Task: estimate the PBEsol result for Cr13Sn3 (Pm-3m) (remark: doubtful).
Answer: calculated energy band gap 0.0 eV